First-principles data

Crystal & Space group & System & Functional & Remark & Result \\
\hline
silver copper sulfide & P6$_3$/mmc, hexagonal & in the NaCuS lattice & vdW-DF2 & - & density of states within about 0.2 eV of the Fermi level 0.100 states/eV per atom \\
MgPbTi$_2$O$_6$ & Pmm2, orthorhombic & - & DFT-HSE06 & - & energy of formation -2.67 eV per atom \\
CuGe$_2$As$_3$ & Cc, monoclinic & in the CuSn$_2$As$_3$ lattice & PET-MAD-S 1.6 (machine-learned potential) & - & lowest optical phonon at the zone centre (negative if imaginary) 66.33 cm⁻¹ \\
Na3YO3 & Pm-3m & on the lattice of Na3LaO3 & DFT-PBEsol & - & computed smallest direct gap 1.594 eV \\
Ga6AlN7 & I-4m2 & - & PET-OMat-S (machine-learned potential) & - & bulk modulus 169 GPa \\
ordered Cd$_{0.4}$Hg$_{0.6}$S$_{0.2}$Te$_{0.8}$ & R3m, rhombohedral & - & DFT-r2SCAN & - & lowest optical phonon at the zone centre (negative if imaginary) 16.39 cm⁻¹ \\
Y$_2$S$_2$Te & Immm, orthorhombic & - & TASK & - & computed band gap 3.01 eV \\
MgBeGe$_2$P$_4$ & I-4, tetragonal & under biaxial strain of -2% in the (110) plane & DFT-PBEsol & without LO-TO splitting & top optical phonon 552 cm⁻¹ \\
RaMgPH & P3m1, trigonal & under biaxial strain of +0.5% in the (0001) plane & WC & - & computed band gap 1.83 eV \\
SrPd$_2$Al & P6$_3$/mmc, hexagonal & - & DFT-HSE06 & doubtful: it includes the strain energy of another functional's geometry & energy of formation -0.87 eV per atom \\
CuNiSb$_2$ & P-3m1, trigonal & - & DFT-r2SCAN & - & density of states within about 0.2 eV of the Fermi level 0.346 states/eV per atom; mean Fermi velocity 7.856 10⁵ m/s; Drude plasma energy (mean over directions) 6.211 eV; Drude plasma energy (in the basal plane) 6.670 eV; Drude plasma energy (along c) 5.170 eV; resistivity times mean free path, ρλ (mean over directions) 11.78 10⁻¹⁶ Ω m² \\
Y2AgSi & Amm2 & - & DFT-HSE06 & - & energy of formation -0.60 eV per atom \\
Sc$_2$SnSi$_3$O$_{11}$ & P1, triclinic & in the Al$_2$SnSi$_3$O$_{11}$ lattice & rVV10 & - & lowest optical phonon at the zone centre (negative if imaginary) 69.38 cm⁻¹ \\
Sc$_2$BiAs & R-3m, rhombohedral & - & DFT-HSE06 & - & density of states within about 0.2 eV of the Fermi level 0.142 states/eV per atom \\
LaIrAs & I4$_1$md, tetragonal & under biaxial strain of -1% in the (100) plane & DFT-r2SCAN & without LO-TO splitting & top optical phonon 248 cm⁻¹ \\
KTaAs$_2$ & I-42d, tetragonal & under biaxial strain of +0.8% in the (001) plane & PET-OMat-S (machine-learned potential) & without LO-TO splitting & top optical phonon 285 cm⁻¹ \\
BaSrBi$_2$S$_5$ & Cm, monoclinic & - & DFT-r2SCAN & - & energy of formation -1.28 eV per atom \\
ZrPd2O6 & P-31m & - & DFT (LDA) & doubtful: it includes the strain energy of another functional's geometry & energy of formation -1.66 eV per atom \\
ordered AgI$_{0.75}$Br$_{0.25}$ & I-42m, tetragonal & - & DFT-r2SCAN & - & volume 34.2 Å³ per atom \\
delafossite CuInO2 & R-3m & +1.5% uniaxial strain along [11-20] & PBEsol+D3 & - & energy relative to the unstrained cell 1.313 meV/atom; uniaxial stress, positive in tension 1.833 GPa \\
CdPt$_5$Sb & P4/mmm, tetragonal & - & DFT-PBEsol & - & density of states within about 0.2 eV of the Fermi level 0.432 states/eV per atom; shear modulus (Hill average) 64.39 GPa; Young's modulus (Hill average) 174.5 GPa; elastic constant C11 256.7 GPa; elastic constant C12 180.2 GPa; elastic constant C13 166.8 GPa \\
NbNi$_3$Si$_4$ & R3, rhombohedral & - & DFT-PBEsol & - & energy of formation -0.43 eV per atom \\
Cs2Mg2PBi & P4mm & - & DFT-r2SCAN & - & hole mass (harmonic mean over directions) 0.565 m_e \\
Na$_2$HfBr$_2$I$_4$ & C2/m, monoclinic & - & PET-OMat-S (machine-learned potential) & without LO-TO splitting & top optical phonon 186 cm⁻¹ \\
AgCuSc$_2$Se$_4$ & I-42m, tetragonal & - & AM05 & - & computed band gap 1.31 eV \\
Ca3La3Rh3Pd2Pt & C2 & - & PET-OMat-S (machine-learned potential) & - & energy of formation -0.71 eV per atom \\
Mo$_2$VC$_2$ & R-3m, rhombohedral & - & r²SCAN+D3(BJ) & - & computed band gap 0.00 eV \\
PtZnAg2 & P-6m2 & - & SOGGA & - & energy of formation -0.05 eV per atom \\
AuAg$_2$In & Pmmm, orthorhombic & - & DFT (LDA) & - & computed band gap 0.00 eV \\
ordered Ga$_{0.8}$Al$_{0.2}$Sb & I-4m2, tetragonal & - & AM05 & - & energy of formation -0.12 eV per atom \\
Cd$_2$PtAg & P4/mmm, tetragonal & - & DFT (LDA) & - & density of states within about 0.2 eV of the Fermi level 0.344 states/eV per atom \\
WNb5 & C2/m & - & HSE12s & - & density of states within about 0.2 eV of the Fermi level 0.999 states/eV per atom \\